Calculated properties

According to transition-state theory on rev-vdW-DF2//r²SCAN+rVV10, the reaction MoCl5 → MoCl4* + Cl* at a full inhibitor layer of trimethoxy(propyl)silane (bound by Si(nPr)(OMe)3 + H* → SiC5H13O2* + CH4O; 2.5 per nm²) on a-HfO2 with a surface OH coverage of 6.7 per nm² (at a gas pressure of 10 Pa, in a 1.19 nm² simulation cell) (remark: not checked against measurements; a product has no bond to the surface, and might desorb; a surface atom is drawn up, over an unknown barrier; from a constrained structure, not a true saddle; one patch of a glass that a learned potential made; with estimated vibrations) has a log10 of the reverse rate constant in s⁻¹ (400 °C) of -10.7. At the transition-state theory on r²SCAN+rVV10 level, the reaction [C4H10Si]H* + HfCl4 → [C4H10Si]HfCl3* + HCl at a full inhibitor layer of butylsilane (bound by SiH3(nBu) → SiC4H11* + ½ H2; 4.7 per nm²), less one molecule per cell, on bare W(110) (1.48 nm² cell, gas at 10 Pa) (remark: not checked against measurements; from a constrained structure, not a true saddle; the reference layer relaxed to a lower form; the top may be a constrained point on the way into the layer; with estimated vibrations) shows a log10 of the net rate per site in s⁻¹, ignoring competing reactions (150 °C) of -0.8, a log10 of the net rate per site in s⁻¹, ignoring competing reactions (250 °C) of -0.8 and a log10 of the net rate per site in s⁻¹, ignoring competing reactions (350 °C) of -0.9.